First-principles data

1. the Σ37 (750)[001] symmetric tilt grain boundary in bcc Mo: RPBE (remark: the same calculation in r2SCAN missed its lab check) GBE (grain boundary energy) 1.557 J/m²
2. Σ3 asymmetric tilt grain boundary with (11-1) and (-1-15) boundary planes about the [1-10] axis in CsCl-type NiAl: r2SCAN (remark: not checked against measurements) grain boundary energy (γgb) 0.619 J/m², excess volume per unit area 0.17 Å
3. the Σ35 (513)[11-2] symmetric tilt grain boundary in bcc W: r2SCAN (remark: this method missed its lab check) grain boundary energy (γgb) 2.92 J/m², excess volume per unit area 0.36 Å
4. Σ19 (116)[1-10] symmetric tilt grain boundary in fcc Al: r2SCAN (remark: this method missed its lab check; a lower structure may exist) grain boundary energy (γgb) 0.609 J/m², excess volume per unit area 0.31 Å
5. the (10-12)[1-210] symmetric tilt grain boundary in hcp Ru: PBEsol (remark: the same calculation in r2SCAN missed its lab check) GBE (grain boundary energy) 1.016 J/m²
6. (103) twin boundary of monoclinic HfO2: PBEsol (remark: not checked against measurements; a lower structure may exist; may depend on the cell's size) GBE (grain boundary energy) 1.519 J/m²
7. Σ57 (445)[1-10] symmetric tilt grain boundary in CsCl-type RuAl: RPBE (remark: not checked against measurements) GBE (grain boundary energy) 1.457 J/m²
8. the Σ9 (771)/(-5-57)[1-10] asymmetric tilt grain boundary in fcc Cu: RPBE (remark: the same calculation in r2SCAN missed its lab check; a lower structure may exist; may depend on the cell's size) GBE (grain boundary energy) 0.673 J/m²
9. Σ3 (112)[1-10] symmetric tilt grain boundary (coherent twin) in bcc Nb: r2SCAN (remark: this method missed its lab check) grain boundary energy (γgb) 0.239 J/m², excess volume per unit area 0.03 Å
10. asymmetric 35.4° grain boundary (1 -4 1)/(-11 -4 5) (Σ27) in bcc Ta: PBEsol (remark: not checked against measurements) grain boundary energy (γgb) 1.4 J/m²
11. symmetric Σ11 coincidence site lattice boundary with boundary plane (332) and tilt axis [1-10] in face-centred cubic rhodium: PBEsol (remark: the same calculation in r2SCAN missed its lab check) GBE (grain boundary energy) 1.312 J/m²
12. Σ51 (551)[1-10] symmetric tilt grain boundary in fluorite CoSi2: r2SCAN (remark: not checked against measurements; may include another fault beside the boundary; a lower structure may exist; may depend on the cell's size) grain boundary energy (γgb) 0.989 J/m², excess volume per unit area 0.02 Å